Simulation summary

compound & space group & case & theory & remark & result \\
\hline
ferroelectric orthorhombic HfO$_{2}$ & - & pair made of lanthanum on the hafnium site and lanthanum on the hafnium site, global-minimum configuration found for each charge state & DD-r2SCAN & not checked against measurements & relaxation volume in charge state 0 26.6 Å^3; formation energy sensitivity to equibiaxial tensile strain in the (001) plane for the defect with charge 0, ∂E$_{form}$/∂ε -517 meV/%; strain coefficient of the formation energy for uniaxial stress along [100], tension positive, charge state q = 0 -145 meV/% \\
SiO$_{2}$(101) (α-cristobalite, 4.9 single silanols/nm²) & - & band of the Si-O stretch of OH bonded to Si (mixed with the bend of OH bonded to Si; motion of the slab's own bonds; one mode per cell) at the reacting site before the step O-Hf(OMe)3* → O-HfH(OMe)2* + H2C=O (earlier: Hf(OMe)4 monomer binds at O-H and loses OMe as MeOH), 1.6 nm² surface cell & r2SCAN+rVV10 & not checked against measurements & IR intensity per cell from the dynamic dipole normal to the surface 1.0 km/mol \\
polar α-In$_{2}$Se$_{3}$-type monolayer In$_{2}$S$_{3}$ covered with a monolayer of ZrSe$_{2}$ & - & 1×1 on 1×1 cells, the polar layer strained to fit & r2SCAN+rVV10 & not checked against measurements & magnitude of the electrostatic potential step across a lone α-In$_{2}$Se$_{3}$-type In$_{2}$S$_{3}$ layer on this lattice 1.671 V \\
Co(0001) (clean surface) & - & N atom (in CH3N; bonded to C, and to 3 Co of the surface) of the adsorbed product of the step NMe2* → NMe* + CH3* (earlier: NMe2 is adsorbed alone), at a coverage of 1.19/nm² & r2SCAN ΔSCF on r2SCAN+rVV10 geometries & not checked against measurements; the product may have lower forms & core-level N 1s binding-energy shift (relative to N bonded to H and 2 C in gaseous HNMe2, after adding the adsorbate-free surface's work function) -2.94 eV; initial-state part of the N 1s shift (relative to N bonded to H and 2 C in gaseous HNMe2, after adding the adsorbate-free surface's work function) 1.85 eV; final-state (screening) part of the N 1s shift (relative to N bonded to H and 2 C in gaseous HNMe2, after adding the adsorbate-free surface's work function) -4.79 eV \\
a-InGaZnO$_{4}$ surface at a coverage of 6.9 OH/nm² & - & band of the Ti-Cl stretch of Cl bonded to Ti (mixed with the Ti-O stretch of OH bonded to Ga and Ti; the higher in wavenumber of 2 such; one mode per cell) at the reacting site after the step O-H* + TiCl4 → O-TiCl3* + HCl, 1.2 nm² surface cell & GGA-PBEsol & not checked against measurements; one small patch, and a learned potential made the glass; the product may have lower forms & IR intensity per cell from the dynamic dipole normal to the surface 12 km/mol \\
interstitial hydrogen near the interface between HfO$_{2}$ and Si(001) & - & 0.5 Å into the Si from interface 2, the lower (001) face of Si against HfO2, bonded to 1 O at charge +1, bonded to 2 Hf at charge -1 & HSE & one site in one model & total spin moment in charge state 0 1 Bohr magnetons; shortest interatomic distance from the H atom to a bonded neighbour, Si, charge state 0 1.577 Å; IAO atomic charge of H for the defect in charge state 0 -0.08 e; Hirshfeld spin population of the most spin-polarized atom, Si, charge state 0 0.23 Bohr magnetons \\
wurtzite GaN & P63mc & interstitial Mo, charge +1, spin 1/2, about C3v symmetry, nucleus: Ga with 4 N at 1.93 to 1.95 Å, 3.78 Å from the atom with the most spin, mean of 3 alike & HSE & the isotropic part lacks core polarization & ⁶⁹Ga A-tensor eigenvalue of least magnitude 24.4 MHz; intermediate-magnitude principal value of the ⁶⁹Ga hyperfine tensor 24.7 MHz; largest-magnitude principal value of the ⁶⁹Ga hyperfine tensor 29.9 MHz \\
hexagonal BN & - & pair made of beryllium on the boron site and aluminum on the boron site, at the measured lattice, charge +1, spin 1, about C1 symmetry, nucleus: N with 2 B at 1.42 to 1.44 Å and 1 Al at 1.78 Å, 2.83 Å from the atom with the most spin & HSE & - & ¹⁴N A-tensor eigenvalue of smallest magnitude -1.69 MHz; intermediate-magnitude principal value of the ¹⁴N hyperfine tensor -2.02 MHz; largest-magnitude principal component of the nitrogen-14 hyperfine interaction 14.0 MHz; core-polarization contribution to the ¹⁴N isotropic hyperfine coupling constant -5.34 MHz \\
beta-Si$_{3}$N$_{4}$ & P6$_{3}$/m & rhodium at an interstitial site, charge 0, spin 1/2, about C1 symmetry, nucleus: N with 3 Si at 1.75 to 1.76 Å and 1 Rh at 2.41 Å, 2.41 Å from the atom with the most spin & DD-PBE0 on HSE06 geometries & - & ¹⁴N isotropic hyperfine coupling constant 17.4 MHz; ¹⁴N anisotropic hyperfine constant b (A∥ = a + 2b) 3.23 MHz; ¹⁴N nuclear quadrupole coupling constant -1.57 MHz; ∫(ρ↑ − ρ↓) dV over the atom's Voronoi cell 0.059 electrons \\
amorphous In-Ga-Zn oxide (In:Ga:Zn = 2:3:1) & - & O atom (bonded to 2 Ga and 1 Zn; 2.94 Å from the defect) at interstitial H (charge -1; as a hydroxyl; nearest metals Ga at 2.3 Å, Zn at 2.5 Å, In at 2.6 Å, Ga at 3.1 Å and In at 3.1 Å) & r²SCAN & not checked against measurements; a learned potential made the glass; metals trap two of the electrons, and in HSE06 such forms are almost never as stable as charge +1; includes a lasting rearrangement of the glass; without the cell's charged background, about 0.2 eV higher per unit of positive charge; with the core hole its sign may differ & O 1s binding energy shift in the initial-state approximation, relative to the O mean in the pristine film 0.19 eV; initial-state contribution to the O 1s binding energy shift, referenced to the same atom with no defect present 0.09 eV \\
corundum (Al$_{2}$O$_{3}$) & - & nickel at an interstitial site, charge +1, spin 1/2, about Ci symmetry, nucleus: Al with 6 O at 1.84 to 2.01 Å and 1 Ni at 2.18 Å, 2.18 Å from the atom with the most spin, mean of 2 alike & DD-PBE0 on HSE06 geometries & - & ²⁷Al C$_{Q}$ -4.45 MHz; ∫(ρ↑ − ρ↓) dV over the atom's Voronoi cell -0.007 electrons \\
Ru(0001), with a quarter layer of O in hcp hollows (2×2) & - & surface Ru atom (bonded to H and 9 Ru, and to Si of the adsorbate; 1.1 Å below the adsorbate-free surface's top heavy atom) beside reacted SiH3(NEt2) (split into C4H11NSi (on O and Ru) and 2 × H (on Ru)), coverage 0.99 per nm² & PBEsol ΔSCF on r2SCAN+rVV10 geometries & its lab check passed, but had no case like this; other products may be lower & binding energy of the Ru 3d5/2 photoemission line (zero at the Fermi level, calibrated using one measured line) 279.65 eV; ruthenium 3d5/2 core-electron binding energy shift (ΔCEBE) from the same level in the substrate -0.35 eV \\
2H-MoSe2 (P63/mmc) with Fe on 4.17% of the Mo sites (6.7×10²⁰ cm⁻³) & - & bulk layered crystal, periodic array of neutral dopants, at the undoped r2SCAN+rVV10 lattice, site symmetry mm2, no spin-orbit coupling & LAK on r2SCAN+rVV10 geometries & not checked against measurements; another form is close in energy, and other methods may prefer it & doping-induced shift of the lowest level of the split conduction band edge (minority spin) -0.062 eV; spectral weight of the lowest component of the split conduction band minimum in the minority-spin channel 28 %; shift due to doping of the second-lowest minority-spin level arising from the splitting of the conduction band minimum (CBM) 0.003 eV; spectral weight of the 2nd-lowest sublevel of the split CB edge for minority spin 54 % \\
SiCl3OC(CH3)(CHC(CH3)(O)) adsorbed on Ni/Si-terminated NiSi(010) (axes b < a < c) & - & - & rev-vdW-DF2 & this method missed its lab check; a lower, chelated state may have been missed & E$_{ads}$ (negative if bound) -2.41 eV; E$_{form}$ relative to CH$_{4}$, H$_{2}$O, SiH$_{4}$, HCl and H$_{2}$ gases 0.10 eV \\
N$_{2}$H$_{4}$ adsorbed on Mo(110) already carrying 12.5 CO adsorbates per square nanometre & - & supercell area of 1.12 nm² & optB88-vdW//rev-vdW-DF2 & the same calculation in rev-vdW-DF2 missed its lab check on clean surfaces & E$_{ads}$ (negative if bound) -1.45 eV; adsorption energy difference from the bare surface (positive if weaker) 0.26 eV \\
c-In$_{2}$O$_{3}$ & - & cobalt on the indium site, In site with O coordination number 6 and average bond distance 2.18 Å, supercell moment 4 μB for charge 0, 3 μB for charge -1 & HSE & the carrier changes its orbital on the way; a real capture probably passes through an excited state; the host also self-traps holes; such barriers missed their lab check, and real ones can be far lower & Marcus-theory energy barrier to hole capture, initial charge -1 0.41 eV \\
interstitial O$_{2}$ in amorphous In-Ga-O (In:Ga = 1:5) & - & mean across sites adjacent to voids & HISS + transition-state theory with r2SCAN prefactors & a learned potential made the glass; not checked against measurements; only 4 of 8 sites gave a value; it may sooner change its charge at most sites; a lower hop is often missed; one hop doesn't show how mobile it is & log10 of the lowest-barrier hop rate per second for O$_{2}$ migration, charge 0, at 100 °C -16.4; log10 of the lowest-barrier hop rate per second for O$_{2}$ migration, charge 0, at 250 °C -8.1; log10 of the lowest-barrier hop rate per second for O$_{2}$ migration, charge 0, at 400 °C -3.5 \\
Si interstitial near the SiO$_{2}$/Si$_{3}$N$_{4}$ interface & - & 2.3 Å into the amorphous Si3N4 from interface 1, bonded to 2 N at charge +2, bonded to 1 N + 3 Si at charge -2, Fermi level at the VBM of amorphous Si3N4, against Si & r²SCAN & one site in one model; includes a wider rearrangement of the stack; not checked against measurements & formation energy of the defect with charge q = -1 4.81 eV \\
4H-SiC & - & pair made of fluorine at an interstitial site and magnesium on the silicon site, 4H polytype, charge +1, spin 1, on the quasi-cubic site of Si, about Cs symmetry, nucleus: Si with 4 C at 1.85 to 1.89 Å, 1.85 Å from the atom with the most spin, mean of 2 alike, the lower in isotropic coupling's size of 2 such & HSE & the isotropic part lacks core polarization & eigenvalue of A(²⁹Si) closest to zero 13.6 MHz; intermediate-magnitude principal value of the ²⁹Si hyperfine tensor 14.1 MHz; ²⁹Si A-tensor eigenvalue of greatest magnitude 14.2 MHz \\
bare w-ZnO(10$\bar{1}$0) & - & ordered monolayer of the amine C12H27N (R-NH2 → RNH2*, R = dodecyl), 3.98 molecules/nm², 2 per cell & rev-vdW-DF2 & this kind of calculation missed its lab check; such tilts were far too large & average chain tilt angle with respect to the surface normal 47 deg \\
intermediate in H$_{3}$O⁺-mediated acid hydrolysis of the In-P bond of In(OH)$_{2}$(H$_{2}$O)-PH$_{2}$, an InP cluster model, in aqueous solution & - & 2 further explicit waters, etchant at 1 mol/L, hydrolysis; at this point: with the bond whole and no new group other than water on the metal & ωB97M-V/SMD//B3LYP-D4 & - & In-P WBO (bond to leaving group) 0.48; partial charge on the central In from IAO population analysis 1.49 e; charge of the departing P atom in the intrinsic atomic orbital basis 0.21 e \\
Ga-Zn-O in the amorphous phase (Ga:Zn at. ratio 1:2) & - & O atom (bonded to 1 Ga and 2 Zn; to 1 Ga and 3 Zn without the defect; 3.77 Å from the defect) at interstitial H (charge -1; as a hydroxyl; nearest metals Zn at 2.4 Å, Zn at 2.4 Å, Zn at 2.4 Å, Zn at 2.7 Å and Ga at 2.9 Å) & r²SCAN & such values missed their lab check; a learned potential made the glass; it may ionize in a larger cell; metals trap two of the electrons, and in HSE06 such forms are almost never as stable as charge +1; includes a lasting rearrangement of the glass & ¹⁷O QCC (C_Q) 3.41 MHz; electric field gradient asymmetry parameter 0.48 \\
orthorhombic ZrSi$_{2}$ & Cmcm & tin on the zirconium site, element-rich limits at μ$_{i}$ = μ$_{i}$(pure element) or where a vacancy formation energy reaches zero, other compounds neglected & optB86b-vdW on r2SCAN geometries & not checked against measurements & defect formation energy of dissolved Sn, Zr-rich chemical potentials, bulk Sn reference 4.94 eV; defect formation energy of dissolved Sn, Si-rich chemical potentials, bulk Sn reference 2.93 eV \\
amorphous SiO$_{2}$ capacitor with Mo(110) electrodes and 1.8 excess O atoms per nm² & - & O atom (bonded to 1 Si at 1.57 Å and 1 Mg at 1.84 Å with an angle of 123°; bonded to the added Mg; 4.6 Å into the amorphous SiO2 from the electrode's outer plane) at Mg on Si's site (3.2 Å into the amorphous SiO2 from the electrode's outer plane) in a stack & r²SCAN & one small model of the interface; the stack has a lower, rebuilt form; includes a wider rearrangement of the stack & Bader partial charge q of oxygen (ground state) -1.66 e; occupancy gain of the atom carrying the core hole (states within about ±1 eV of E$_{F}$) 0.00 \\
monoclinic ZrO$_{2}$ & - & pair made of silicon on the zirconium site and niobium on the zirconium site, charge 0, spin 1/2, about C1 symmetry, nucleus: Nb with 7 O at 2.00 to 2.51 Å, part of the defect and with the most spin & PBEsol on HSE06 geometries & - & ∫(ρ↑ − ρ↓) dV over the atom's Voronoi cell 0.631 electrons \\
In-Ga-Zn oxide (amorphous, 4:1:1 metal atomic ratio) & - & O atom (bonded to 3 In; 3.20 Å from the defect) at an O vacancy (charge +2; the missing O was bonded to 4 In; nearest metals In at 2.2 Å, In at 2.5 Å, In at 2.5 Å, In at 2.6 Å and In at 3.1 Å) & LAK on r2SCAN geometries & such values missed their lab check; a learned potential made the glass & ¹⁷O QCC (C_Q) 3.71 MHz \\
clean buckled-dimer Ge(100)-p(2×2) & - & reaction Ti(OiPr)4 → Ti(OiPr)3* + OiPr* (dissociative adsorption), 1.28 nm² supercell & r2SCAN+rVV10 & crowded by its periodic images & d(Ti–Ge) at the TS (bond formed) 2.60 Å; d(O–Ge) at the TS (bond formed) 1.84 Å; d(Ti–O) at the TS (bond cleaved) 2.82 Å; minimum possible magnitude of the imaginary frequency at the saddle point 30 cm^-1 \\
hydroxylated anatase TiO2(001), with 4.7 terminal OH per nm² & - & Cl atom (bonded to Si, and to Ti of the surface; accepting an H bond from O; one of 2 alike) of intact adsorbed Si(nPr)Cl3, coverage 0.78 per nm² & r2SCAN ΔSCF on r2SCAN+rVV10 geometries & not checked against measurements; the real surface's full reconstruction is left out & ΔBE(Cl 2p3/2) relative to Cl bonded to Si in gas-phase Si(nPr)Cl$_{3}$ -1.71 eV; initial-state part of the Cl 2p3/2 shift (relative to Cl bonded to Si in gaseous Si(nPr)Cl3) -0.01 eV; final-state (screening) part of the Cl 2p3/2 shift (relative to Cl bonded to Si in gaseous Si(nPr)Cl3) -1.70 eV \\
reaction NH* + O* → OH* + N* on Al/Cu-terminated θ-CuAl2(101) & - & - & harmonic transition-state theory on r2SCAN+rVV10//rev-vdW-DF2 & the same calculation in rev-vdW-DF2 missed its lab check on barriers & log10 of the forward reaction rate per site in s⁻¹ at unit coverages and 200 °C -1.3; log10 of the forward reaction rate per site in s⁻¹ at unit coverages and 300 °C 1.2; log10 of the forward reaction rate per site in s⁻¹ at unit coverages and 400 °C 3.0 \\
tetragonal Al$_{3}$Zr & I4/mmm & random distribution of interstitial fluorine, D023 phase, concentration of 5.8 per 100 lattice sites & GGA-PBEsol & - & r.m.s. atomic displacement √⟨u²⟩ relative to the lattice sites 0.15 Å; maximum principal strain across cells, referenced to the volume-matched perfect crystal, with an uncertainty of up to 2 percentage points 0.4 %; mean number of aluminum neighbours around an interstitial 2.1; mean number of zirconium neighbours around an interstitial 0.9 \\
bare Pd(111) & - & ordered monolayer of the thiol C4H10S (R-SH → RS* + ½ H2, R = butyl), 4.36 molecules per nm², 2 per cell & optB88-vdW on rev-vdW-DF2 geometries & not checked against measurements; r2SCAN+rVV10's magnetism here may be an artefact; noisy by about 0.05 eV & work function Φ of the uncoated substrate 5.58 eV \\
reaction Hf(CH3O)(MeCp)2(NH)* + H* → Hf(MeCp)2(NH)* + CH3OH* on Hf/N-terminated HfN(100) & - & - & harmonic transition-state theory on optB88-vdW//rev-vdW-DF2 & the same calculation in rev-vdW-DF2 missed its lab check on barriers; an adsorbate's ring lies on the surface, and has nearly left its metal; a much lower path may exist; only an estimate, as no saddle converged & log10(k$_{rev}$/s⁻¹) at 300 °C, per site at unit coverages -2.8 \\